Computed values

RPBE-D3//r2SCAN+rVV10 gives bis(1-dimethylamino-2-methyl-2-propoxo)nickel adsorbed on α-cristobalite SiO2(101) with 4.9 single silanols per nm² (non-dissociative adsorption, θ = 0.61 nm⁻²) (remark: the same calculation in r2SCAN+rVV10 missed its lab check) an adsorption energy (negative if bound) of -1.68 eV.